{"compound": "CuNiVMg₃(311) slab", "space_group": "F4̄3m", "method": "r2SCAN meta-GGA", "surface formation energy [J/m2]": 1.41}
{"compound": "MnReGe₂", "space_group": "R3", "method": "r2SCAN meta-GGA", "largest site-resolved magnetic moment [Bohr magnetons]": 3.41, "magnetic polarization J [T]": 0.00, "abs(P(E_F)) [%]": 0.00, "energy of the lowest non-ferromagnetic order relative to the ferromagnetic state [meV per magnetic atom]": -40}
{"compound": "TaMg₂O₄", "space_group": "C222₁", "method": "r2SCAN meta-GGA", "heat of formation [eV per atom]": -2.90}
{"compound": "LiCrTc2O6", "space_group": "R3", "method": "r²SCAN linear response", "spin-wave bandwidth (linear response) [meV]": 249, "mean-field Curie temperature from linear-response theory [K]": 965, "spin wave stiffness coefficient calculated by the linear-response method [meV Å²]": 417}